Task: estimate the AM05 result for MoHfSi$_{3}$C$_{5}$ (space group P3m1).
Answer: theoretical electronic band gap 0.00 eV

Task: estimate the PBEsol result for PtWGe (space group Pnma).
Answer: bulk modulus 248 GPa

Q: What does LDA give for MnPtCuAl (space group F-43m) (spins up-up-down-down) (remark: doubtful)?
A: The energy relative to the solution from a ferromagnetic initial guess is 78.01 meV per Mn atom.

Task: estimate the SevenNet-l3i5 (machine-learned potential) result for Rb$_{3}$SbF$_{6}$ (space group R3) (biaxial ε$_{∥}$ = -1%, (0001) plane).
Answer: ΔE vs. the undeformed cell 0.693 meV per atom and average in-plane stress (tensile positive) -0.500 GPa